We ran HSE06 on r²SCAN geometries on an O atom (bonded to 1 Ga and 3 Zn; 3.28 Å from the defect) at an O vacancy (charge +2; the missing O was bonded to 2 In and 1 Ga; nearest metals In at 2.1 Å, In at 2.5 Å, Ga at 2.6 Å, Ga at 3.2 Å and Zn at 3.6 Å) in low-density a-InGaZnO$_4$ (ρ = 5.53 g/cm³) (remark: such values missed their lab check; a learned potential made the glass; includes a lasting rearrangement of the glass) and found that its quadrupole coupling C_Q of ¹⁷O is -2.75 MHz.